Relaxed structures from a DFT study of a free-standing (110) film of 6 cation layers cut from tetragonal (P42/nmc) HfO2; indexed on a 3.6 × 3.6 × 5.2 Å cell, with 2 HCl taken up on each face per 26 Å² cell

They can include metastable forms, forms that only their symmetry keeps from distorting, and reference structures, such as a clean host or a free molecule. Many lattices were held, and may come from another functional. Learned potentials proposed many of the starting structures, and made any amorphous part.

A film (4 Cl, 4 H, 12 Hf and 24 O atoms), relaxed in r2SCAN+rVV10:
44
Lattice="5.0421 0 0 0 5.1571 0 0 0 30.9" pbc="T T F"
Cl 4.34 3.214 6.994
Cl 1.869 0.754 7.107
H 1.968 3.215 7.516
H 4.554 0.47 7.585
O 4.388 0.658 8.522
O 1.783 3.367 8.454
Hf 0.042 2.525 9.225
Hf 2.548 5.13 9.339
O 1.323 1.356 10.348
O 3.807 3.688 10.329
O 3.754 1.159 10.734
O 1.286 3.973 10.675
Hf 2.53 2.567 11.787
Hf 0.02 5.124 11.772
O 3.714 4.105 12.923
O 1.262 1.08 12.953
O 1.242 3.632 13.132
O 3.72 1.561 13.195
Hf 2.512 0.008 14.284
Hf 0.001 2.579 14.356
O 3.758 0.999 15.612
O 1.25 1.518 15.578
O 3.769 3.631 15.565
O 1.254 4.142 15.582
Hf 2.523 2.571 16.814
Hf 5.04 5.15 16.879
O 3.808 1.549 18.033
O 1.224 3.597 18.018
O 1.236 1.062 18.196
O 3.798 4.082 18.191
Hf 0.002 2.574 19.404
Hf 2.523 5.155 19.355
O 3.771 1.128 20.48
O 1.272 4.022 20.472
O 1.217 1.425 20.823
O 3.829 3.726 20.822
Hf 2.527 2.572 21.925
Hf 0.002 5.153 21.864
O 4.023 1.524 22.801
O 1.042 3.638 22.8
H 4.174 1.645 23.746
H 0.898 3.524 23.747
Cl 1.437 1.102 23.906
Cl 3.626 4.058 23.904
